Task: estimate the r2SCAN+rVV10 result for an atomically thin sheet of MgP2SnS6 (space group C2) (2 layers).
Answer: electron effective mass 0.63 electron masses

Q: What does PBE give for delta′-dititanium nitride (space group I4_1/amd)?
A: The density of states within about 0.2 eV of the Fermi level is 0.421 states/eV per atom.

Task: estimate the PBEsol result for MgY2 (space group R32).
Answer: lattice constant a 5.916 Å, lattice constant c 16.75 Å, density 3.966 g/cm³, mean distance to the nearest neighbour 3.370 Å and mean distance from Y to its 12 nearest neighbours 3.419 Å

Task: estimate the PBE result for the (11-20) surface of Al4BiAs2Sb (space group R3m) (8.5 Å film).
Answer: mean distance to the nearest neighbour 2.534 Å, distance between the film's outermost nuclei 7.628 Å and shortest distance between two atoms 2.456 Å